Simulation summary

rev-vdW-DF2 run on Ir(acac)(CO)2 adsorbed on Ir(211) precovered with 1.6 acac per nm², 1.82 nm² cell, acac: acetylacetonate (remark: the layer rearranges into a higher form than its reference, and a lower one may exist; the layer has a lower arrangement that the search missed; the search may have missed a lower arrangement of the layer) finished: maximum Ir-C bond length within the adsorbate = 2.12 Å
DFT (r2SCAN) run on tetragonal RuO2 (space group P42/mnm, no. 136), S at a vacancy trap on the Ru sublattice, sulfur with 3 O in its first coordination shell (remark: run without spin, though r2SCAN would give the crystal moments) finished: shortest sulfur-oxygen distance = 1.56 Å, off-center displacement of S from the vacancy at the nearest ideal Ru site = 0.43 Å
transition-state theory on RPBE with PBEsol's prefactor run on individual cobalt atom adsorbed on the (0001) surface of titanium under an equibiaxial compressive strain of 3% (remark: not checked against measurements; probably depends on the cell's size; functionals disagree on its spin; the clean slab's structure differs between functionals) finished: hopping rate per path in the easiest direction at 25 °C = 6.4e+08 s⁻¹, hopping rate per path in the easiest direction at 100 °C = 3.4e+09 s⁻¹, hopping rate per path in the easiest direction at 250 °C = 2.3e+10 s⁻¹, hopping rate per path in the easiest direction at 400 °C = 6.6e+10 s⁻¹
DD-PBE0 on HSE06 geometries run on hafnon (HfSiO4), H–F defect pair (H_i–F_O), charge -1, spin 1/2, about C1 symmetry, nucleus: O with 1 Si at 1.61 Å and 2 Hf at 2.20 Å, 2.2 Å from the atom with the most spin (remark: this charge is never the stable one) finished: ¹⁷O hyperfine coupling (A_xx + A_yy + A_zz)/3 = 1.81 MHz, anisotropic part b of the ¹⁷O hyperfine interaction (A∥ = a_iso + 2b) = -2.05 MHz, site spin magnetisation (Voronoi-cell integration) = 0.042 electrons
HSE06 on r²SCAN geometries run on non-crystalline In–Ga–Zn oxide with [In]:[Ga]:[Zn] = 1:3:2, Ga atom (bonded to 5 O; 3.18 Å from the defect) at an O vacancy with one H 3.9 Å away (charge -1; as H on metal; the missing O was bonded to 1 Ga and 3 Zn; the metals nearest to the vacant site are Ga at 1.6 Å, Zn at 1.6 Å, Ga at 2.0 Å, Ga at 3.2 Å and Ga at 3.3 Å) (remark: such values missed their lab check; a learned potential made the glass; it may ionize in a larger cell; metals trap two of the electrons, and in HSE06 such forms are almost never as stable as charge +1) finished: ⁷¹Ga quadrupolar coupling constant C_Q = 18.0 MHz
DD-r²SCAN run on monoclinic ZrO2 (space group P21/c, no. 14), H–Sc defect pair (H_i–Sc_Zr), ground-state structure at each charge state q (remark: the pair may not be bound; not checked against measurements) finished: lowest principal value of the force dipole tensor at defect charge q = -2, Fermi level at the top of the valence band (positive when it dilates the crystal) = -2.2 eV, P_2 (principal elastic dipole components ordered P_1 ≤ P_2 ≤ P_3, positive = expansive), q = -2, E_F = E_VBM = 2.8 eV, maximum eigenvalue of the elastic dipole tensor P_ij for q = -2 and E_F = E_VBM (positive = expansive) = 13.0 eV
DFT (r2SCAN) run on cubic NiAl (space group Pm-3m, no. 221), one-dimensional strain normal to (110), laterally clamped (remark: not checked against measurements; approximate; only a few wavevectors were tested) finished: true stress at the onset of the first instability (soft phonon mode) = 24.8 GPa, relative elongation ΔL/L_0 at the first loss of stability = 11.5 %
r²SCAN-D4/SMD//B3LYP-D4 with 12 explicit outer waters run on the aqueous half-reaction [VOF2(OH)(H2O)]⁻ + H2O + H⁺ + e⁻ ⇌ [VF2(OH)2(H2O)2]⁻ (remark: the method's mean absolute error on like measurements is 0.30 V) finished: standard redox potential (vs. SHE) = -0.16 V
PBEsol ΔSCF on r²SCAN+rVV10 geometries run on HfO2(001) (monoclinic, clean surface), surface O atom (bonded to 2 Hf, and to Si of the adsorbate; 0.3 Å above the adsorbate-free surface's top heavy atom) beside reacted SiCl4 (split into Cl3Si (on Hf and O) and Cl (on Hf)), surface coverage 0.95 nm⁻² (remark: its lab check passed, but had no case like this; the surface is metastable, as it has a lower form; includes a rearrangement of the slab; other products may be lower) finished: E_B(O 1s) (adsorbate-free surface E_vac = 0, calibrated to one experimental line) = 537.41 eV, ΔBE(O 1s) vs. the substrate peak = 1.23 eV
DFT (r2SCAN) run on Cu (space group Fm-3m), Ge-O pair (Ge on Cu's site and interstitial O), 108-site supercell, 3.23 Å apart, sharing 3 host neighbours, O beside 6 Cu finished: V_rel(pair) − ΣV_rel(isolated defects) = 0.1 Å³, maximum displacement d_max of the host atoms = 0.20 Å, net Bader charge of germanium = -0.02 e, shortest germanium-copper distance = 2.51 Å, off-center displacement of Ge = 0.09 Å, net Bader charge of oxygen = -1.15 e
hybrid DFT (HSE06) run on Ga vacancy with added 2 H near the interface of Si3N4 on the polar faces of Al0.25Ga0.75N, site in Al0.25Ga0.75N, distance to interface 1 = 3.2 Å, Al0.25Ga0.75N(0001) metal face next to Si3N4 (remark: one site in one model; the defect moves or rebonds away from this site; includes a wider rearrangement of the stack; not checked against measurements) finished: energy required to remove 2 H as free atoms, with the charge staying at +2 = 8.65 eV
r²SCAN+rVV10 on rev-vdW-DF2 geometries run on clean rutile GeO2(110), ordered monolayer of the thiol C10H5F17S (R-SH → RS* + H*, R = 1H,1H,2H,2H-perfluorodecyl, H* on a surface anion) (remark: not checked against measurements; sensitive to the slab's thickness; a small difference, which magnifies errors) finished: differential reaction energy per molecule from 2.24 to 2.80 molecules/nm² (negative = favorable) = -2.4 eV, differential reaction energy per molecule from 2.80 to 3.74 molecules/nm² (negative = favorable) = -1.4 eV
rev-vdW-DF2 with HSE06 band edges run on stibnite Sb2S3, N incorporated on the S sublattice (NS), substitutional on Wyckoff site 4c, surrounded by 3 antimony atoms at a mean 2.75 Å, atoms taken from and returned to the pure elements (remark: a lower state may be missing; not checked against measurements) finished: formation energy with the Fermi level at midgap = 1.99 eV, ground-state defect charge for E_F − E_V = E_g/2 = -1 e
RPBE + defect scattering theory run on hexagonal Al3Ir (space group P63/mmc, no. 194), vacancy–O defect pair (v_Al–O_i), vacancy on Al Wyckoff site 4f (remark: not checked against measurements; the lattice has imaginary phonons in one or more functionals; may not be converged with the cell's size; a host atom left its site as it relaxed) finished: direction-averaged residual resistivity per atomic percent in the dilute limit = 54.3 μΩ cm per at.%
hybrid DFT (HSE06) run on near-interfacial O_i defect in an a-HfO2/a-Al2O3 stack, 3.1 Å inside amorphous HfO2 from interface 1, 2×Hf + 1×O bonding in charge state +2, 3×Hf in charge state -2, Fermi level at VBM(a-HfO2), μ referenced to gas-phase O2 (remark: one site in one model; includes a wider rearrangement of the stack; the defect moves or rebonds away from this site; not converged with the cell's size; not checked against measurements) finished: defect formation energy in charge state 0 = 0.71 eV, defect formation energy in charge state -1 = 2.58 eV
rev-vdW-DF2 run on adsorbed PF3 on the mixed Ru/Si-terminated (110) surface of CsCl-type RuSi with a precoverage of 12.3 Si atoms per nm², slab area 0.97 × 10⁻¹⁴ cm² per cell (remark: this method missed its lab check on clean surfaces) finished: chemisorption or physisorption energy (negative if bound) = -0.42 eV, adsorption energy difference from the bare surface (positive if weaker) = 1.14 eV